Within LAK on r2SCAN geometries, a Zn atom (bonded to 4 O; 3.90 Å from the defect) at an O vacancy holding one H (charge +1; as H on metal; the missing O was bonded to 2 Ga and 2 Zn; nearest metals Zn at 1.8 Å, Ga at 1.9 Å, Ga at 2.4 Å, Zn at 2.4 Å and Ga at 3.5 Å) in amorphous multicomponent oxide with In, Ga and Zn cations in a mole ratio of 1:3:6 (remark: such values missed their lab check; a learned potential made the glass) is found to have a ⁶⁷Zn NMR quadrupolar coupling parameter C_Q of -27.3 MHz. A surface Si atom (bonded to Cl and Ge, and to F and Cl of the adsorbate; 0.1 Å above the adsorbate-free surface's top heavy atom) beside reacted ClF3 (split into Cl (on Si) and 3 × F (on Si)) on Cl:Si0.5Ge0.5(100)-(2×1) with both atoms of every dimer singly Cl-terminated (surface concentration Γ = 0.82 nm⁻²) was studied in r2SCAN ΔSCF on r2SCAN+rVV10 geometries (remark: one random arrangement of the alloy; other products may be lower), where its binding energy E_b of the silicon 2p3/2 level with respect to the vacuum level of the surface without adsorbates (calibrated to one measured line) equals 108.16 eV, its XPS chemical shift of Si 2p3/2 from the substrate component equals 2.85 eV, its initial-state term of ΔE_B(Si 2p3/2) relative to the substrate line equals 1.62 eV and its final-state component of the Si 2p3/2 CLS (referenced to the substrate line) equals 1.23 eV. Within r2SCAN ΔSCF on r2SCAN+rVV10 geometries, an F atom (bonded to S, and to Zr of the surface) of intact adsorbed SF6 on clean monoclinic ZrO2(-111) slab (surface concentration Γ = 0.75 nm⁻²) (remark: not checked against measurements) is found to have an initial-state contribution to the fluorine 1s chemical shift from fluorine bonded to sulfur in SF6 vapour of 0.82 eV. the gas-phase dissociation CoCp(C4H6) → CoCp + 1,3-C4H6 (ligand: butadiene) was studied in ωB97M-V//ωB97X-D3(BJ) (remark: not checked against measurements), where its bond dissociation energy at 0 K equals 2.15 eV. The etch step (*NH)2(*O)Si(OH) + HF(g) + NH3(g) → (*NH)2SiF(OH) + *OH + NH3(g) (HF breaking the Si-O back bond, with NH3 as the proton's relay) on a-Si2N2O (1.7 NH2 nm⁻², 3.4 OH nm⁻², 3.4 NH nm⁻²) (cleavage of the 1.66 Å bond of the Si initially coordinated by O at 1.62 and 1.66 Å and N at 1.70 and 1.73 Å, cell area 1.18 nm²) was studied in HSE06-D3(BJ)//r2SCAN+rVV10 (remark: r2SCAN+rVV10 missed its lab check on barriers; a higher saddle may lie on the way; a proton is already shared or passed in the adsorbed state; its edge-sharing tetrahedra may be unusually reactive; one patch of a glass that a learned potential made; one site of one small amorphous model; the surface is metastable, as it has a lower form), where its activation barrier relative to the adsorbed reactants equals 1.53 eV. A complex of a germanium-on-aluminum substitution and a boron-on-aluminum substitution in AlN (charge 0, spin 1/2, about C1 symmetry, nucleus: B with 4 N at 1.58 to 1.69 Å, part of the defect, 3.14 Å from the atom with the most spin) was studied in HSE06 (remark: this charge is never the stable one; in a test radical the isotropic part was over 25% off the all-electron value), where its isotropic ¹¹B hyperfine coupling constant equals 24.0 MHz and its ¹¹B anisotropic hyperfine constant b (A∥ = a + 2b) equals 2.76 MHz. Within rev-vdW-DF2, an ordered monolayer of C6H6O (R-OH → RO* + H*, R = phenyl, H* on a surface anion) on clean rutile SnO2(110) (2-molecule cell, 3.11 molecules/nm²) (remark: sensitive to the slab's thickness) is found to have an average number of bonds between adsorbate and surface, N_b of 1 per molecule and a mean d(O_mol–Sn_surf) of 2.10 Å. Within r2SCAN+rVV10, the band of the rock of CH3 bonded to Al and Rh (the lower in wavenumber of 2 such; one mode per cell) at the reacting site after the step AlMe3 → AlMe2* + Me* on clean (111) surface of rhodium (slab model with a cell area of 1.0 nm²) (remark: not checked against measurements; the product may have lower forms) is found to have an infrared band strength per cell for out-of-plane polarisation of 1.6 km/mol. A Ga atom (bonded to 4 O; 3.79 Å from the defect) at an O vacancy holding two H (charge +2; as one H on metal and a hydroxyl; the missing O was bonded to 2 Ga and 1 Zn; nearest metals Ga at 1.9 Å, Ga at 2.2 Å, Zn at 2.6 Å, Ga at 3.0 Å and Ga at 3.6 Å) in amorphous In-Ga-Zn oxide (In:Ga:Zn = 1:4:1) was studied in r²SCAN (remark: not checked against measurements; a learned potential made the glass; without the cell's charged background, about 0.2 eV higher per unit of positive charge; with the core hole its sign may differ), where its initial-state ΔBE(Ga 1s) vs. the Ga mean in the defect-free film equals 0.05 eV and its ΔE_B(Ga 1s, initial state) with respect to the same site in the defect-free cell equals 0.07 eV. The reaction Ge-H* + Zr(NMe2)4 → Ge-Zr(NMe2)3* + HNMe2 (ligand exchange on a hydrogen-ended surface) on germanium (100)-(2×1) surface, dimer dangling bonds each saturated by one H (1.28 nm² simulation cell) was studied in RPBE//r2SCAN+rVV10 (remark: not checked against measurements), where its reactant adsorption energy (negative if bound) equals 0.68 eV, its reaction energy from separated reactants to separated products equals 0.18 eV, its reaction energy ΔE, separated reactants → adsorbed products (before desorption) equals 0.60 eV and its desorption energy E_des (gaseous product) equals -0.42 eV. Within HSE06 at r2SCAN's lattice, a complex of a native nitrogen interstitial and a native nitrogen interstitial in GaN (charge +1, C1 symmetry, local vibrational mode: the 3rd highest of 7, shared by the defect's N and N) is found to have a vibrational frequency in the harmonic approximation of 1143 cm-1. A free-standing 1.2 nm thick (10-10) film of TaSi2 in P6222, no. 180 (17-layer slab, Si-terminated on both sides, outermost Si–Si interlayer spacing 0.66 Å before relaxation, transport along [1-210] at 300 K) was studied in PBEsol + non-self-consistent spin-orbit coupling on rescaled r2SCAN geometries (remark: not checked against measurements), where its Sharvin conductance per unit width with E_F shifted by -0.2 eV equals 3.66 G₀/nm, its Sharvin conductance per unit width with E_F shifted by -0.1 eV equals 3.71 G₀/nm, its Sharvin conductance per unit width with E_F shifted by +0.1 eV equals 4.05 G₀/nm and its Sharvin conductance per unit width with E_F shifted by +0.2 eV equals 3.80 G₀/nm. The recoil ejection of Hf from the surface of reconstructed m-HfO2(001) (initially bare) with 2.8 per nm² of O→2 Cl substitutions (kick along the outward normal to the Hf atom, which has 4 Hf-O and 2 Hf-Cl bonds to the surface and lies 3.39 Å below the highest atom, 1.06 nm² cell at 0 K, one trajectory after a recoil of 15.22 eV, the departing fragment being the kicked atoms with any ligands that hung on them, less any that have broken away) was studied in r2SCAN molecular dynamics (remark: may be off, as the trajectory didn't conserve energy well), where its force pulling the departing fragment back at t = 192.31 fs equals 1.37 eV/Å, its force pulling the departing fragment back at t = 291.3 fs equals -4.42 eV/Å, its force pulling the departing fragment back at t = 354.3 fs equals -1.49 eV/Å, its force pulling the departing fragment back at t = 405.3 fs equals 3.97 eV/Å, its force pulling the departing fragment back at t = 483.82 fs equals 0.66 eV/Å and its force pulling the departing fragment back at t = 549.82 fs equals -0.08 eV/Å. [Al(C3H2O4)3]³⁻ dissolved in water (octahedral, singlet, ligand bound by 6 carboxyl O; ligand, in any protonation state: malonate) was studied in B3LYP-D4/C-PCM with no outer waters, where its vibrational ZPE equals 436.2 kJ/mol and its CN(Al) equals 6. Within r²SCAN, C interstitial near the interface of SiO2 on the (0001) and (000-1) faces of 4H-SiC, model 3 (0.6 Å into the amorphous SiO2 from interface 2, the C face, (000-1), of 4H-SiC against SiO2, bonded to 1 C + 1 O at charge +2, bonded to 1 C + 1 H + 2 Si at charge -2, Fermi level at the VBM of 4H-SiC, against graphite) (remark: one site in one model; includes a wider rearrangement of the stack; the defect moves or rebonds away from this site; not checked against measurements) is found to have a formation energy of the defect with charge q = -1 of 5.14 eV. cyclo[C(CHCH2)CHCHCHCH](ads) → cyclo[C(CHCH)CHCHCHCH](ads) + H(ads) on Ni/Si-terminated NiSi(010), axes ordered b < a < c was studied in rev-vdW-DF2 (remark: not checked against measurements), where its reaction energy at infinite separation of the adsorbed species equals 0.55 eV.